α-cristobalite SiO2(101) with 4.9 single silanols per nm², reaction O-Cu(dmap)* + H2O → O-Cu(OH)* + Hdmap (co-reactant's ligand exchange; following O-H* + Cu(dmap)2 → O-Cu(dmap)* + Hdmap; the grafted Cu is bonded to one O and one OH of the surface; dmap = 1-dimethylamino-2-propoxo), 1.63 nm² cell by rev-vdW-DF2//r²SCAN+rVV10 (remark: not checked against measurements; the reference surface relaxed to a lower form) -> pre-reaction adsorption energy, negative when bound -0.70 eV, ΔE_rxn from the separated reactants to the separated products 1.33 eV, reaction energy ΔE, separated reactants → adsorbed products (before desorption) -0.16 eV, desorption energy of the gaseous product 1.49 eV